DFT results

GaAs [F-43m] (under a constant hydrostatic pressure of 8 GPa, in tension along [100], other stresses relaxed, stress and strain counted from the hydrostatic state) was studied in DFT-r2SCAN, where its transverse strain (perpendicular to the load and to [010], at 15% tensile strain) equals -4.2 %, its transverse strain (perpendicular to the load and to [010], at 17.5% tensile strain) equals -4.7 %, its transverse strain (perpendicular to the load and to [010], at 20% tensile strain) equals -5.2 %, its transverse strain (perpendicular to the load and to [010], at 22.5% tensile strain) equals -5.6 % and its transverse strain (perpendicular to the load and to [010], at 25% tensile strain) equals -6.2 %.
TaN [P-6m2] (WC-type structure, under a constant hydrostatic pressure of 4 GPa, in tension along [2-1-10], other stresses relaxed, stress and strain counted from the hydrostatic state) was studied in DFT-r2SCAN, where its transverse strain (along [0001], at 15% tensile strain) equals -1.6 %, its transverse strain (along [0001], at 17.5% tensile strain) equals -1.8 %, its transverse strain (along [0001], at 20% tensile strain) equals -2.1 %, its transverse strain (along [0001], at 22.5% tensile strain) equals -2.3 %, its transverse strain (along [0001], at 25% tensile strain) equals -2.6 % and its transverse strain (along [0001], at 27.5% tensile strain) equals -3.0 %.
Within DFT-r2SCAN, Ta (elemental tantalum) [Im-3m, #229] (under uniaxial tension along [211], all other stress components relaxed) is found to have a transverse strain (perpendicular to the load and to [01-1], at 12.5% tensile strain) of -2.4 %, a transverse strain (perpendicular to the load and to [01-1], at 15% tensile strain) of -2.7 % and a transverse strain (perpendicular to the load and to [01-1], at 16.2% tensile strain) of -1.8 %.
Within DFT-r2SCAN, MgO [Fm-3m] (in tension along [100], other stresses relaxed) (remark: past the first instability in r2SCAN) is found to have a transverse strain (along [010], at 12.5% tensile strain) of -2.2 %, a transverse strain (along [010], at 15% tensile strain) of -2.5 %, a transverse strain (along [010], at 17.5% tensile strain) of -2.8 %, a transverse strain (along [010], at 20% tensile strain) of -3.1 % and a transverse strain (along [010], at 22.5% tensile strain) of -3.4 %.
Within DFT-r2SCAN, InP (indium monophosphide) [F-43m, #216] (compressive loading in the [111] direction, uniaxial stress state) is found to have a transverse strain (perpendicular to the load and to [1-10], at 12% compressive strain) of 3.2 %, a transverse strain (perpendicular to the load and to [1-10], at 14% compressive strain) of 3.8 %, a transverse strain (perpendicular to the load and to [1-10], at 16% compressive strain) of 4.4 %, a transverse strain (perpendicular to the load and to [1-10], at 18% compressive strain) of 5.1 %, a transverse strain (perpendicular to the load and to [1-10], at 20% compressive strain) of 5.8 % and a transverse strain (perpendicular to the load and to [1-10], at 22% compressive strain) of 6.5 %.
Ge (germanium) [Fd-3m, #227] (under uniaxial tension along [221], all other stress components relaxed) was studied in DFT-r2SCAN, where its transverse strain (along [1-10], at 15% tensile strain) equals -0.3 %, its transverse strain (along [1-10], at 17.5% tensile strain) equals -0.3 %, its transverse strain (along [1-10], at 20% tensile strain) equals -0.2 %, its transverse strain (along [1-10], at 22.5% tensile strain) equals -0.2 %, its transverse strain (along [1-10], at 25% tensile strain) equals -0.1 % and its transverse strain (along [1-10], at 27.5% tensile strain) equals 0.0 %.
Within DFT-r2SCAN, Si [Fd-3m] (under a constant hydrostatic tension of 2 GPa, in tension along [111], other stresses relaxed, stress and strain counted from the hydrostatic state) is found to have a transverse strain (perpendicular to the load and to [1-10], at 15% tensile strain) of -1.2 %, a transverse strain (perpendicular to the load and to [1-10], at 17.5% tensile strain) of -1.2 % and a transverse strain (perpendicular to the load and to [1-10], at 20% tensile strain) of -1.3 %.
Within DFT-r2SCAN, Al₂O₃ (aluminum(III) oxide) [R-3c, #167] (corundum phase, [0001] compression, transverse and shear stresses relaxed) is found to have a transverse strain (along [2-1-10], at 0.8% compressive strain) of 0.2 %, a transverse strain (along [2-1-10], at 2% compressive strain) of 0.4 %, a transverse strain (along [2-1-10], at 4% compressive strain) of 0.8 %, a transverse strain (along [2-1-10], at 6% compressive strain) of 1.3 %, a transverse strain (along [2-1-10], at 8% compressive strain) of 1.8 % and a transverse strain (along [2-1-10], at 10% compressive strain) of 2.3 %.
Within DFT-r2SCAN, Mo (molybdenum) [Im-3m, #229] (under uniaxial tension along [211], all other stress components relaxed) is found to have a transverse strain (perpendicular to the load and to [01-1], at 15% tensile strain) of -3.3 %, a transverse strain (perpendicular to the load and to [01-1], at 17.5% tensile strain) of -3.5 %, a transverse strain (perpendicular to the load and to [01-1], at 20% tensile strain) of -3.6 %, a transverse strain (perpendicular to the load and to [01-1], at 21.2% tensile strain) of -3.6 % and a transverse strain (perpendicular to the load and to [01-1], at 22.5% tensile strain) of -3.1 %.
Si₃N₄ (trisilicon tetranitride) [P6₃/m, #176] (β-Si₃N₄ structure, uniaxial tensile stress along [2-1-10]) was studied in DFT-r2SCAN, where its transverse strain (perpendicular to the load and to [0001], at 1% tensile strain) equals -0.4 %, its transverse strain (perpendicular to the load and to [0001], at 2.5% tensile strain) equals -1.0 %, its transverse strain (perpendicular to the load and to [0001], at 5% tensile strain) equals -2.1 %, its transverse strain (perpendicular to the load and to [0001], at 7.5% tensile strain) equals -3.1 %, its transverse strain (perpendicular to the load and to [0001], at 10% tensile strain) equals -4.1 % and its transverse strain (perpendicular to the load and to [0001], at 12.5% tensile strain) equals -5.0 %.
Within DFT-r2SCAN, Al3 Ru2 [I4/mmm, #139] (Os₂Al₃ prototype, [100] tensile loading, all other stresses zero) is found to have a transverse strain (perpendicular to the load and to [010], at 1% tensile strain) of -0.3 %, a transverse strain (perpendicular to the load and to [010], at 2.5% tensile strain) of -0.7 %, a transverse strain (perpendicular to the load and to [010], at 5% tensile strain) of -1.4 %, a transverse strain (perpendicular to the load and to [010], at 7.5% tensile strain) of -2.0 %, a transverse strain (perpendicular to the load and to [010], at 10% tensile strain) of -2.6 % and a transverse strain (perpendicular to the load and to [010], at 12.5% tensile strain) of -3.1 %.
Within DFT-r2SCAN, NiSi (nickel monosilicide) [Pnma, #62] (structure type MnP, lattice parameters b < a < c, [011] tensile test under uniaxial stress conditions) (remark: the structure may change to another form before the highest stress; past the peak, where the crystal may have given way) is found to have a transverse strain (perpendicular to the load and to [100], at 19.7% tensile strain) of -3.8 %.